Calculated properties

scalar-relativistic r2SCAN run on sulfur–cadmium neutral-atom pair in isolation, different orbitals for different spins, lowest state found finished: total spin squared ⟨S²⟩ at an interatomic distance of 0.25 Å = 0.00, total spin squared ⟨S²⟩ at an interatomic distance of 0.3 Å = 2.02, total spin squared ⟨S²⟩ at an interatomic distance of 0.35 Å = 2.01, total spin squared ⟨S²⟩ at an interatomic distance of 0.4 Å = 2.01, total spin squared ⟨S²⟩ at an interatomic distance of 0.45 Å = 0.00, total spin squared ⟨S²⟩ at an interatomic distance of 0.5 Å = 0.00
HISS run on Si dangling bond with two Si and one O back bonds near the Si(001)/Al2O3 interface, depth 0.6 Å in the Si, upper (001) face against Al2O3, interface 1 (remark: one site in one model; shallow levels aren't counted) finished: charge state of lowest formation energy with EF at the silicon valence band edge = 1 e, stable charge state at the Si CBM = -1 e
HSE06 on r2SCAN geometries run on low-density a-InGaZnO4 model with ρ = 4.75 g·cm⁻³, Ga atom (bonded to 4 O at 1.82 to 1.90 Å), quenched sample no. 8, free of defects (remark: such values missed their lab check; a learned potential made the glass) finished: ⁷¹Ga quadrupole coupling C_Q (eQV_zz/h) = -20.6 MHz
HSE06 run on O vacancy near the interface of SiO2 on 4H-SiC, polar (0001)/(000-1) faces, 5.0 Å into the amorphous SiO2 from interface 1, the Si face (0001) of 4H-SiC against SiO2, site bonded to 2 Si (remark: one site in one model; shallow levels aren't counted) finished: stable charge state across the 4H-SiC band gap = 0.00 e
PBEsol run on polar orthorhombic Hf0.5Zr0.5O2 (space group Pca2_1) with 6.25% of the cations replaced by Y and 6.25% by Ta, all stresses relaxed to zero, one SQS model Hf14Zr14Y2Ta2O64, homogeneous (not domain-wall) switching with polar and spacer layers swapped (remark: not checked against measurements) finished: end-point energy difference of the switching path (final minus initial) at fixed dopant arrangement = -2.3 meV per formula unit, half of the polarisation reversal 2P_s along the c-axis = 53.9 μC/cm2
rev-vdW-DF2//r2SCAN+rVV10 run on clean Mo(110), reaction MoO2Cl2 → MoOCl2* + O* at a full inhibitor layer of hexafluoroacetylacetone (enol) (bound by Hhfac → C5HO2F6* + ½ H2; 2.6 per nm²), in-plane cell area 1.54 nm² (remark: not checked against measurements; other bonds change too; the inhibitors move aside, over an unknown barrier) finished: energy of the adsorbed products relative to the separated reactants = -1.67 eV
r2SCAN+rVV10 run on one gallium adatom on free-standing graphene bearing a Stone-Wales defect (remark: not checked against measurements) finished: out-of-plane migration barrier through the layer from the landing site = 5.05 eV
rev-vdW-DF2 run on Ru(PF3) adsorbed on Ru(0001) precovered with 5.9 CO per nm², 1.02 nm² cell finished: q_ads (Bader) = 0.44 e, change in surface work function after adsorption = -0.04 eV, highest unscaled harmonic adsorbate frequency ω_max = 838 cm-1
r2SCAN on r2SCAN+rVV10 geometries run on bare C54-TiSi2(001), C atom (bonded to 2 H, N and C; one of 4 alike) of intact adsorbed SiH2(NEt2)2, coverage 0.64 per nm² (remark: the thin slab distorts; the surface is metastable, as it has a lower form; partly dissociated, with a bond stretched by over 18%) finished: ground-state QTAIM charge of C = 0.32 e, atoms-in-molecules (AIM) charge on C with the core vacancy present and its charge counted = -0.76 e, ΔN_Bader of the adsorbate (core-hole state minus ground state, overestimates charge transfer) = 0.56, spread of initial-state C 1s binding-energy shifts over like sites (maximum minus minimum) = 0.07 eV
rev-vdW-DF2 run on the reaction CH3C(CH2)NH2* → CH2C(CH2)NH2* + H* on Al-terminated θ-CuAl2(001) (remark: not checked against measurements) finished: reaction energy for separately adsorbed reactants and products = 0.64 eV
r2SCAN run on MgO (space group Fm-3m), Zr on Mg's site, charge +2 (remark: such values missed their lab check, which had only other elements; the frozen core may make Mg's shifts 10 to 20% too large) finished: Mg 2p ΔBE (initial state, defective minus perfect crystal, 9-atom average at 3.1 Å from the defect center) = 0.92 eV
r2SCAN+rVV10 run on clean bixbyite In2O3(111), reaction In(OiPr)2* + iPrOH(g) → In(OiPr)3* + H* (on O) at a top In atom (originally bonded to 5 O), 1.78 nm² slab cell (remark: not checked against measurements; a state may be metastable) finished: reaction energy of the ligand's uptake = -0.47 eV
r2SCAN run on lithium tantalate (space group R3c), LiNbO3-type crystal, [2-1-13] tensile test, cell otherwise free to relax (remark: on a k-mesh that may miss the band edges) finished: calculated energy gap Eg at tensile strain ε = 0% = 4.34 eV, calculated energy gap Eg at tensile strain ε = 1% = 4.29 eV, calculated energy gap Eg at tensile strain ε = 2.5% = 4.24 eV, calculated energy gap Eg at tensile strain ε = 5% = 4.19 eV, calculated energy gap Eg at tensile strain ε = 7.5% = 4.16 eV, calculated energy gap Eg at tensile strain ε = 8.8% = 4.15 eV
rev-vdW-DF2 run on one Cl atom filling a monovacancy 5.2 Å beneath the Rh(110) surface (remark: this method missed its lab check on pure metals) finished: incorporation energy of Cl in place of Rh (Cl supplied by gaseous HCl minus ½ H2, displaced atom going to crystalline Rh) = 3.30 eV
r2SCAN run on N_O in amorphous In-Ga oxide (In:Ga = 1:1), Q = 0, N coordination: 3 × In at 2.08, 2.08, 2.11 Å (remark: a learned potential made the glass) finished: atoms-in-molecules (AIM) charge on that nitrogen atom = -1.10 e
HSE06 run on Si-for-S substitution in a freestanding 2H-phase MoS2 monolayer finished: stable charge state, max. = 0.00 e, lowest thermodynamically stable charge state = -1 e
transition-state theory on HSE06-D3(BJ)//r2SCAN+rVV10 run on hydroxylated monoclinic ZrO2(-111) with 4.5 bridging OH nm⁻², reaction O-[C3H9Si]* + MoCl5 → O-MoCl4* + [C3H9Si]Cl at a full inhibitor layer of (dimethylamino)trimethylsilane (bound by SiMe3(NMe2) + H* → SiC3H9* + C2H7N; 3.0 per nm²), 1.33 nm² supercell, gas pressure 10 Pa (remark: not checked against measurements; a higher saddle may lie on the way; a surface atom is drawn up, over an unknown barrier; an unconfirmed saddle; other bonds change too; with estimated vibrations) finished: Arrhenius activation energy of the surface reaction starting from the adsorbed state at 400 °C = 0.41 eV, log10 of the rate constant from the adsorbed state in s⁻¹ at 400 °C = 8.9, log10 of the reverse rate constant in s⁻¹ at 400 °C = -0.9, log10 of the reactive sticking coefficient at 400 °C = -4.6
CCSD(T)//ωB97X-D3(BJ) run on the gas-phase dissociative electron attachment e⁻ + SnMe(NH2)2 → SnMe(NH2)⁻ + NH2 (remark: not checked against measurements) finished: 0 K thermochemical threshold energy = 1.22 eV
HSE06 run on gallium antimonide-I, N replacing Sb (NSb) finished: nearest-neighbour N–Ga distance, charge state 0 = 2.12 Å, Δr(N) from the lattice site, q = 0 = 0.01 Å, nearest-neighbour N–Ga distance, charge state -1 = 2.08 Å, Δr(N) from the lattice site, q = -1 = 0.02 Å
rev-vdW-DF2 run on SiH3SiH2SiH2* on Si-terminated Mo3Si(110) (remark: an adsorbate has partly split) finished: shortest Si_ads–Si_surf distance = 2.32 Å, smallest bond length between Si of the adsorbate and Mo of the surface = 2.51 Å, smallest bond length between H of the adsorbate and Mo of the surface = 1.82 Å, longest Si-H bond length in the adsorbate = 1.71 Å, maximum Si-Si bond length within the adsorbate = 2.67 Å
r2SCAN run on indium zinc oxide (amorphous, 1 In per 3 Zn), Zn atom (bonded to 4 O and 1 H; to 5 O without the defect; 1.72 Å from the defect) at an O vacancy holding two H (charge 0; as two H on metals; the missing O was bonded to 2 In and 2 Zn; nearest metals Zn at 1.9 Å, Zn at 2.3 Å, In at 2.4 Å, In at 2.6 Å and Zn at 2.7 Å) (remark: not checked against measurements; a learned potential made the glass; includes a lasting rearrangement of the glass; with the core hole its sign may differ) finished: Zn 1s XPS binding energy shift (initial-state approximation) referenced to the mean of all Zn sites in the defect-free film = 0.44 eV, initial-state Zn 1s core-level binding energy shift relative to the same atom in the defect-free structure = 0.24 eV
HSE06 + transition-state theory with a kT/h prefactor run on an O vacancy near the interface of amorphous Al2O3 on amorphous In3GaZn2O8, 6.7 Å into the amorphous In3GaZn2O8 from interface 2, total charge +1, reaction: H in the O vacancy → the vacancy + H on a nearby anion (remark: one path at one site in one model; not checked against measurements) finished: log10(k_forward [s⁻¹]), ZPE included, at 125 °C = 7.7, log10(k_forward [s⁻¹]), ZPE included, at 400 °C = 10.1
r2SCAN run on titanium trialuminide (space group I4/mmm), Hf replacing Ti (HfTi), rich limits from the elemental reference phases or the onset of spontaneous vacancy formation, neglecting secondary compound phases (remark: not checked against measurements) finished: Hf impurity formation energy in the Ti-rich limit, referenced to bulk Hf = 0.14 eV, Hf impurity formation energy in the Al-rich limit, referenced to bulk Hf = -1.60 eV
PBEsol run on zinc-blende GaAs (space group F-43m), Li on Ga's site, charge -2 (remark: from a small supercell, whose images affect the defect strongly) finished: nearest-neighbor Li–As distance (4 As atoms) = 2.40 Å, k_stretch(Li–As) for the 4 nearest As atoms = 3.5 eV/Å²
HSE06 run on wurtzite gallium nitride, Ge–O defect pair (GeGa–ON), ground-state configuration in each charge state (remark: the pair may not be bound; not checked against measurements) finished: algebraically smallest eigenvalue of Pij, the elastic dipole tensor, in the +2 charge state with EF at the valence-band edge (positive if the crystal expands) = -2.0 eV, elastic dipole tensor, middle principal component, q = +2, EF at VBM, positive if the defect expands the lattice = 3.4 eV, maximum eigenvalue of the elastic dipole tensor Pij for q = +2 and EF = E_VBM (positive = expansive) = 3.4 eV
scalar-relativistic ωB97M-V run on rubidium–lanthanum neutral-atom pair in isolation, lowest-energy state found, with respect to the isolated atoms (remark: not checked against measurements) finished: pair potential V(r) at r = 2.4 Å = 1.925 eV, pair potential V(r) at r = 2.6 Å = 0.779 eV, pair potential V(r) at r = 2.8 Å = 0.200 eV, pair potential V(r) at r = 3 Å = -0.114 eV, pair potential V(r) at r = 3.25 Å = -0.331 eV
RPBE run on rock-salt niobium carbide (remark: not checked against measurements) finished: areal ballistic conductance for transport normal to the (001) plane = 0.911 ×10¹⁵ S/m², areal ballistic conductance for transport normal to the (110) plane = 1.04 ×10¹⁵ S/m², areal ballistic conductance for transport normal to the (111) plane = 1.09 ×10¹⁵ S/m², mean ballistic G/A, averaged over all planes = 1.03 ×10¹⁵ S/m²
rev-vdW-DF2 on r2SCAN+rVV10 geometries run on single Cd atom on freestanding 1H-WSe2 monolayer with one Se vacancy in the top Se layer (remark: the same calculation in r2SCAN+rVV10 missed its lab check) finished: −ΔE_ads at the most stable site, relative to the free atom = -0.17 eV, energy of the transition state for crossing the sheet, with the free atom as zero = 5.36 eV, relative energy of the deepest site (zero: adatom on pristine sheet) = 0.33 eV, energy of the penetration transition state referenced to the adatom on the pristine sheet = 5.52 eV
r2SCAN+rVV10 + harmonic transition-state theory on rescaled rev-vdW-DF2 geometries and vibrations run on inward diffusion of H at the Ni-terminated δ-Ni2Si(100) surface, axes b < a < c, 1.9 H atoms/nm², from its most stable site on the surface to that up to 2.15 Å deep, no tunneling (remark: not checked against measurements) finished: log₁₀ rate constant (s⁻¹) at 200 °C = 1.3, log₁₀ rate constant (s⁻¹) at 300 °C = 3.3, log₁₀ rate constant (s⁻¹) at 400 °C = 4.7
LDA run on rutile TiO2 with 1 Hf for Ti in 8 formula units, (001) film at -2% biaxial strain, space group C2/m, the ideal rutile cell's axes a ≤ b, single domain at 0 K and fixed strain (remark: the same calculation in r2SCAN+rVV10 missed its lab check; undoped rutile TiO2 comes out much too soft) finished: directionally averaged static relative permittivity εr = 202, static relative permittivity along the film normal = 232, static dielectric tensor component εaa = 186, static permittivity in the b direction = 186, c-axis static κ = 232
PBEsol run on O on N's site in a stack of amorphous HfO2 between TaN(001) electrodes, electrode side of interface 1, 4.5 Å from the interface, 6 Ta neighbours, 8.0×10¹³ /cm² (remark: one site in one model; only its sign was checked against measurements) finished: change in electron barrier height, ΔΦB,n (positive = higher EWF) = 0.01 eV
r2SCAN-D4/SMD//B3LYP-D4 run on the aqueous cleavage of the Si-N bond of SiH2(NH2)-NHSiH3 (a cluster model of hydrogen-rich nitride or polysilazane) by F⁻, 3 further explicit waters, etchant at 1 mol/L, associative path (remark: this method missed its lab check; ωB97M-V's Si-N barriers are far below those from measured etch rates) finished: Gibbs energy of activation at 25 °C taken as the largest increase from the reactants or any preceding minimum = 59.1 kJ/mol, log10(k_Eyring/s⁻¹) per bond at 25 °C with 1 mol/L etchant = 2.4